Calculated properties

At the r2SCAN meta-GGA level, ruthenium tetraphosphide (RuP4) in C2/c, no. 15 shows a high-frequency dielectric constant ε_∞ of 15.64, a lowest optical phonon frequency of 142 1/cm, a max. Gamma-point phonon frequency (incl. LO/TO splitting) of 573 1/cm, a largest principal refractive index of 4.17 and a mean Born dynamical charge on Ru of -4.31 e.
At the r2SCAN meta-GGA level, WAs2Te2 in P3m1, no. 156 shows a high-frequency dielectric constant ε_∞ of 12.92.
At the DFT (PBE) level, CoAlV2O8 in Cm, no. 8 shows a high-frequency dielectric constant ε_∞ of 8.95, a lowest zone-center optical phonon frequency of 134 1/cm, a max. Gamma-point phonon frequency (incl. LO/TO splitting) of 981 1/cm, a zero-frequency birefringence of 2.55 and a frequency of the softest polar mode of 134 1/cm.
According to r2SCAN meta-GGA, bismuth selenide bromide (BiSeBr) in Pnma, no. 62 has a high-frequency dielectric constant ε_∞ of 7.97.
According to r2SCAN meta-GGA, KBSe2 in Fddd, no. 70 has a high-frequency dielectric constant ε_∞ of 4.14.
According to r2SCAN meta-GGA, potassium monouranate (K2UO4) in I4/mmm, no. 139 has a high-frequency dielectric constant ε_∞ of 3.58.
At the r2SCAN meta-GGA level, magnesium molybdate (MgMoO4) in I41/amd, no. 141 shows a high-frequency dielectric constant ε_∞ of 3.38, a lowest optical phonon frequency of -46 1/cm and a max. Gamma-point phonon frequency (incl. LO/TO splitting) of 973 1/cm.
At the r2SCAN meta-GGA level, CaPb2F6 in P-62m, no. 189 shows a high-frequency dielectric constant ε_∞ of 3.31, a lowest optical phonon frequency of 27 1/cm and a frequency of the highest phonon mode of 400 1/cm.
According to r2SCAN meta-GGA, calcite-type aluminium orthoborate has a high-frequency dielectric constant ε_∞ of 3.04.
According to r2SCAN meta-GGA, Pb2ZnF6 in I4/mmm, no. 139 has a high-frequency dielectric constant ε_∞ of 3.30, a lowest zone-center optical phonon frequency of -60 1/cm and a max. Gamma-point phonon frequency (incl. LO/TO splitting) of 518 1/cm.
According to r2SCAN meta-GGA, Ra2LaI2Br5 in P21/m, no. 11 has a high-frequency dielectric constant ε_∞ of 3.88.
At the HSE06 hybrid DFT level, ferroelectric lithium metatantalate in R3c, no. 161 shows a high-frequency dielectric constant ε_∞ of 4.32, a lowest zone-center optical phonon frequency of 145 1/cm and a max. Gamma-point phonon frequency (incl. LO/TO splitting) of 933 1/cm. Measurements on it find an electronic permittivity of 4.527 (single crystal, along c, 300 K, polarized infrared reflectivity).
According to r2SCAN meta-GGA, HfTi2S6 in C2/m, no. 12 has a high-frequency dielectric constant ε_∞ of 11.17, a lowest zone-center optical phonon frequency of 47 1/cm, a max. Gamma-point phonon frequency (incl. LO/TO splitting) of 376 1/cm and an average frequency ω_avg of the polar lattice vibrations of 99 1/cm.
At the r2SCAN meta-GGA level, LiBr·H2O in Pmma shows a high-frequency dielectric constant ε_∞ of 2.82.
At the r2SCAN meta-GGA level, 1T-Sc2CCl2 shows a high-frequency dielectric constant ε_∞ of 6.73.
According to r2SCAN meta-GGA, OsSbTe in P21/c, no. 14 has a high-frequency dielectric constant ε_∞ of 17.30.
According to r2SCAN meta-GGA, InZrTaN4 in Ima2, no. 46 has a high-frequency dielectric constant ε_∞ of 8.49, a lowest zone-center optical phonon frequency of 38 1/cm, a max. Gamma-point phonon frequency (incl. LO/TO splitting) of 784 1/cm and an average frequency ω_avg of the polar lattice vibrations of 201 1/cm.
At the r2SCAN meta-GGA level, NaAlSiSe4 in I222, no. 23 shows a high-frequency dielectric constant ε_∞ of 4.74.
At the r2SCAN meta-GGA level, Na4Al3Si3O12I in P-43n shows a high-frequency dielectric constant ε_∞ of 2.35, a lowest zone-center optical phonon frequency of 39 1/cm, a max. Gamma-point phonon frequency (incl. LO/TO splitting) of 1095 1/cm and an average frequency ω_avg of the polar lattice vibrations of 116 1/cm.
At the r2SCAN meta-GGA level, LiBaScF6 in F-43m, no. 216 shows a high-frequency dielectric constant ε_∞ of 2.23, a lowest zone-center optical phonon frequency of 62 1/cm, a max. Gamma-point phonon frequency (incl. LO/TO splitting) of 580 1/cm and an average frequency ω_avg of the polar lattice vibrations of 140 1/cm.
According to r2SCAN meta-GGA, La2ZnSi3O10 in P-1 has a high-frequency dielectric constant ε_∞ of 3.56, a lowest zone-center optical phonon frequency of 64 1/cm, a max. Gamma-point phonon frequency (incl. LO/TO splitting) of 1034 1/cm and an average frequency ω_avg of the polar lattice vibrations of 107 1/cm.
At the DFT (PBEsol) level, LiNdTi2O6 in Pmc21 shows a high-frequency dielectric constant ε_∞ of 5.70, a lowest zone-center optical phonon frequency of 122 1/cm, a max. Gamma-point phonon frequency (incl. LO/TO splitting) of 855 1/cm and an average frequency ω_avg of the polar lattice vibrations of 218 1/cm.
At the r2SCAN meta-GGA level, TlGe2SbSe6 in P1, no. 1 shows a high-frequency dielectric constant ε_∞ of 8.56.
According to r2SCAN meta-GGA, ErSCl in Pmmn, no. 59 has a high-frequency dielectric constant ε_∞ of 4.21.
At the r2SCAN meta-GGA level, Bi2TeO6 in Cmce, no. 64 shows a high-frequency dielectric constant ε_∞ of 5.41.
At the DFT (PBEsol) level, scandium sesquiselenide (Sc2Se3) in R-3, no. 148 shows a high-frequency dielectric constant ε_∞ of 10.35, a lowest zone-center optical phonon frequency of 91 1/cm, a max. Gamma-point phonon frequency (incl. LO/TO splitting) of 313 1/cm, a max. principal BEC of Sc of 7.49 e and a largest principal refractive index of 3.25.
According to r2SCAN meta-GGA, Rb2OsRe2O12 in I41/a, no. 88 has a high-frequency dielectric constant ε_∞ of 2.44, a lowest zone-center optical phonon frequency of 14 1/cm and a max. Gamma-point phonon frequency (incl. LO/TO splitting) of 1024 1/cm.
At the r2SCAN meta-GGA level, KSbP2Se6 in P21, no. 4 shows a high-frequency dielectric constant ε_∞ of 7.46.
At the r2SCAN meta-GGA level, BAsO3 in P21, no. 4 shows a high-frequency dielectric constant ε_∞ of 2.79, a lowest zone-center optical phonon frequency of 79 1/cm and a max. Gamma-point phonon frequency (incl. LO/TO splitting) of 1493 1/cm.
At the r2SCAN meta-GGA level, PbBi2Te2Se2 in R-3m shows a high-frequency dielectric constant ε_∞ of 18.78.
According to r2SCAN meta-GGA, IrSBr in Pmmn, no. 59 has a high-frequency dielectric constant ε_∞ of 16.40.
According to r2SCAN meta-GGA, lanthanum zirconium oxide (La2Zr2O7) in Fd-3m, no. 227 has a high-frequency dielectric constant ε_∞ of 4.46, a lowest zone-center optical phonon frequency of 54 1/cm, a max. Gamma-point phonon frequency (incl. LO/TO splitting) of 737 1/cm and an average frequency ω_avg of the polar lattice vibrations of 171 1/cm.